DFT (LDA) predicts that hexagonal AlBNP (P6̄m2, No. 187) has a volume of 14 Å³/atom.